{"compound": "Hg2Pt2O7", "space_group": "No. 227", "method": "SCAN", "formation energy per atom [eV atom⁻¹]": -0.56}
{"compound": "EuAg16Hg7Ge8Te16Se16", "space_group": "P2", "method": "HSE06", "theoretical band-gap energy [eV]": 0.59}
{"compound": "InGeAsO6", "space_group": "No. 102", "method": "r2SCAN+rVV10", "theoretical minimum direct band gap [eV]": 1.22}
{"compound": "Sc2TaS6", "space_group": "R-3", "method": "vdW-DF-cx", "average volume per atom [Å^3/atom]": 20.4}